r²SCAN on r²SCAN+rVV10 geometries gives a Si atom (bonded to 3 H and N, and to 2 Cu of the surface) of intact adsorbed (di-sec-butylamino)silane on adsorbate-free Cu(111) (surface coverage 1.14 nm⁻²) a Bader charge of Si (ground state) of 2.35 e, a Bader charge of Si (with the core hole, counting its charge) of 1.33 e and an adsorbate's gain of Bader electrons with the core hole (which overstates the charge transfer) of 0.99.
r²SCAN on r²SCAN+rVV10 geometries predicts that a surface Si atom (bonded to 2 Si and Ge, and to N of the adsorbate; 0.6 Å below the adsorbate-free surface's top heavy atom) beside intact adsorbed HNMe2 on clean Si0.5Ge0.5(100)-p(2×2) with buckled dimers (surface coverage 0.82 nm⁻²) (remark: one random arrangement of the alloy) has a Bader charge of Si (ground state) of 0.32 e and a Bader charge of Si (with the core hole, counting its charge) of -0.43 e.
r²SCAN gives a Pt interstitial in 4H-CSi (P6_3mc) (4H polytype, charge 0, atom: Si with 3 C at 1.79 to 2.05 Å and 1 Pt at 2.13 Å, 2.1 Å from the defect) a Bader charge of Si (ground state) of 2.54 e and a change in the Bader charge of Si (from the perfect crystal) of -0.20 e.
r²SCAN on r²SCAN+rVV10 geometries gives a surface Si atom (bonded to O and 2 Si, and to Cl of the adsorbate; 1.5 Å below the adsorbate-free surface's top heavy atom) beside reacted PCl3 (split into Cl2P (on Si) and Cl (on Si)) on OH- and H-passivated Si(100)-2×1 (one of each per dimer, OH lining one side of the row and H the other) (surface coverage 0.85 nm⁻²) (remark: the surface is metastable, as it has a lower form; other products may be lower) a Bader charge of Si (ground state) of 1.26 e and a Bader charge of Si (with the core hole, counting its charge) of 0.56 e.
r²SCAN predicts that Si substituting for W in amorphous Ta40W35Si25 (averaged over sites) (remark: a learned potential made the glass) has a Bader charge of Si of -0.64 e, a Bader volume of Si of 15.5 Å³, a magnetic moment of Si of 0 μB and a distance from Si to its nearest atom of 2.44 Å.
r²SCAN on r²SCAN+rVV10 geometries gives a Si atom (bonded to 2 H and 2 N) of intact adsorbed SiH2(NMe2)2 on p(2×2)-O/Ir(111) (0.25 ML, fcc hollow) (surface coverage 0.98 nm⁻²) (remark: at best metastable, as a reacted form is lower) a Bader charge of Si (ground state) of 2.81 e, a Bader charge of Si (with the core hole, counting its charge) of 2.24 e and an adsorbate's gain of Bader electrons with the core hole (which overstates the charge transfer) of 0.58.
r²SCAN on r²SCAN+rVV10 geometries predicts that a surface Si atom (bonded to 3 N, and to Cl of the adsorbate; 0.4 Å above the adsorbate-free surface's top heavy atom) beside reacted HCl (split into Cl (on Si) and H (on N)) on pristine (10-10) facet of β-phase Si3N4 (surface coverage 0.76 nm⁻²) (remark: other products may be lower) has a Bader charge of Si (ground state) of 3.06 e and a Bader charge of Si (with the core hole, counting its charge) of 2.92 e.
r²SCAN on r²SCAN+rVV10 geometries gives a Si atom (in Cl4Si2; bonded to Cl and Si, and to 2 O of the surface) of reacted Si2Cl6 (split into Cl4Si2 (on O) and 2 × Cl (on Hf)) on hydroxylated m-HfO2(-111) termination (per nm²: 2.3 terminal OH, 2.3 μ-OH, 2.3 H2O) (surface coverage 0.76 nm⁻²) (remark: other products may be lower) a Bader charge of Si (ground state) of 2.42 e, a Bader charge of Si (with the core hole, counting its charge) of 1.80 e and an adsorbate's gain of Bader electrons with the core hole (which overstates the charge transfer) of 0.42.
r²SCAN on r²SCAN+rVV10 geometries predicts that a Si atom (bonded to 4 Cl, and to F of the surface) of intact adsorbed SiCl4 on AlN(0001), with three F for every four top Al atoms (coverage 1.00 per nm²) (remark: the slab has an unscreened polarization field; at best metastable, as a reacted form is lower; a bond of the surface opens) has a Bader charge of Si (ground state) of 2.91 e, a Bader charge of Si (with the core hole, counting its charge) of 2.30 e and an adsorbate's gain of Bader electrons with the core hole (which overstates the charge transfer) of 0.28.
r²SCAN gives the O-Si pair (O_P–Si_In) in InP (charge +2, atom: Si with 1 O at 1.63 Å and 3 P at 2.30 to 2.35 Å, part of the defect) a Bader charge of Si (ground state) of 2.29 e.
r²SCAN on r²SCAN+rVV10 geometries gives a Si atom (in C3H9Si; bonded to 3 C, and to O of the surface) of reacted SiMe3Cl (split into C3H9Si (on O) and Cl (on Zr)) on (001)-oriented monoclinic ZrO2 after surface hydroxylation (7.5 × 10¹⁴ OH/cm² in bridging sites) (surface coverage 0.93 nm⁻²) (remark: other products may be lower) a Bader charge of Si (ground state) of 2.88 e, a Bader charge of Si (with the core hole, counting its charge) of 2.11 e and an adsorbate's gain of Bader electrons with the core hole (which overstates the charge transfer) of 0.27.
r²SCAN on r²SCAN+rVV10 geometries gives a Si atom (in a molecule with no bond to the surface; bonded to N and 3 C) of intact adsorbed SiMe3(NMe2) on hydroxyl-terminated α-Al2O3(0001) at a bridging OH coverage of 15.3 nm⁻² (surface coverage 0.73 nm⁻²) a Bader charge of Si (ground state) of 2.86 e, a Bader charge of Si (with the core hole, counting its charge) of 2.09 e and an adsorbate's gain of Bader electrons with the core hole (which overstates the charge transfer) of 0.06.
r²SCAN gives the N-vacancy pair (N_O–V_O) in tetragonal HfO4Si (I4_1/amd) (charge state +3) a Bader charge of Si (one atom 2.9 Å from the defect's centre) of 3.14 e, a Bader charge of O (one atom 3.0 Å from the defect's centre) of -1.48 e, a Bader charge of O (one atom 3.1 Å from the defect's centre) of -1.51 e, a Bader charge of O (one atom 3.2 Å from the defect's centre) of -1.48 e, a Bader charge of O (one atom 3.3 Å from the defect's centre) of -1.47 e and a Bader charge of Si (mean over 2 atoms 3.5 Å from the defect's centre) of 3.17 e.
r²SCAN gives Si substituting for Ru in amorphous Ru46W28N26 (averaged over sites) (remark: a learned potential made the glass) a Bader charge of Si of 0.94 e, a Bader volume of Si of 10.2 Å³, a magnetic moment of Si of 0 μB and a distance from Si to its nearest atom of 1.91 Å.
r²SCAN on r²SCAN+rVV10 geometries predicts that a surface Si atom (bonded to 3 O and F, and to O of the adsorbate; 1.3 Å below the adsorbate-free surface's top heavy atom) beside intact adsorbed AlMe2(OiPr) on α-cristobalite SiO2(101) with 4.9 F per nm² (coverage 0.61 per nm²) has a Bader charge of Si (ground state) of 3.25 e and a Bader charge of Si (with the core hole, counting its charge) of 3.46 e.
r²SCAN predicts that cleavage through a sheet of Si on Co sites in the (111) plane of CoSi2 (Fm-3m) (fluorite-type structure, 2.05 Si per nm² or 1 per 4 primitive cells of the plane, neutral cell, cut between atomic planes 1.53 Å apart, with Si outermost on both sides, with Si in the crystal before cleaving) has a Bader charge of Si of -0.81 e, a shortest Si-Si distance of 2.456 Å and an expansion normal to the sheet of 0.10 Å.
r²SCAN predicts that the N-Si pair (N_O–Si_Y) in cubic O3Y2 (charge 0, on the Y site with 6 O at 2.25 to 2.33 Å, atom: Si with 3 O at 1.72 to 1.73 Å and 1 N at 1.74 Å, part of the defect) has a Bader charge of Si (ground state) of 3.09 e.